Ba₂GdNbO₆ double perovskite in I4/m, #87 by r2SCAN (remark: the magnetic order is undecided) → net magnetization 0.70 Bohr magnetons per atom
Ba–S center in Ga₁₈In₁₈N₃₆ (layer thickness 8 nm) by VASP (PBE+U) → defect level above the VBM 0.9605 eV, nonradiative electron capture barrier 0.0224 eV, log₁₀ of the SRH-limited carrier lifetime -10 s
cubic (3C) C drift region of thickness 16 µm and dopant density 4 × 10^15 cm^-3 by PBE bands corrected to HSE06 with PBE electron-phonon scattering, in energy-diffusion and device equations → breakdown voltage 2610 V
WON in P2₁/c, #14 by r2SCAN → B0 251 GPa
CaCuAl₂ in R3̄m, #166 by r2SCAN → density ρ 3.54 g/cm^3, energy relative to competing phases 30 meV/atom, DOS at EF 0.40 per eV per atom
BaAgSb in P4/nmm, #129 by r2SCAN+rVV10 → net magnetization 0.00 Bohr magnetons per atom
K₂Pd₃As in P6₃/mmc, #194, (0001) facet by r2SCAN → work function Φ 2.22 eV
TiTeSe in P3m1, #156 by r2SCAN+D4 → average volume per atom 25.1 Å³ per atom
Ba₄Pd₁₁Cd₂H₂ in C2/m, #12, (001) facet by r2SCAN → work function Φ 1.58 eV
CuThON in R3m by r2SCAN+rVV10 → net magnetization 0.00 Bohr magnetons per atom
K2LiScF6:Cr³⁺ at 1 GPa by VASP and PySCF (embedded CASSCF) → ⁴T_2 absorption band maximum 1.822 eV, ⁴T_2 Stokes shift 0.329 eV, emission transition energy 1.492 eV
PtPb in P6/mmm, #191 by PBE → net magnetization 0.00 Bohr magnetons per atom
Ba₂PdBi in Fm3̄m, #225, (110) facet by r2SCAN+rVV10 → work function Φ 2.46 eV
LaCuSi in P6₃/mmc, #194 by r2SCAN → density ρ 5.94 g/cm^3, energy relative to competing phases -42 meV/atom, E_coh 4.84 eV per atom, DOS at EF 0.28 per eV per atom
H₃CO–Si–NH–Si–NH₂ surface dimer under −1% strain by VASP (PBE, half hole) → core-level shift (CLS) of O 1s 0.45 eV, Si 2p core-level shift of the right atom 1.02 eV
Cr₂Fe₃GaGe in Cmmm, #65 by r2SCAN → density ρ 7.50 g/cm^3, E_coh 3.94 eV per atom, DOS at EF 0.515 per eV per atom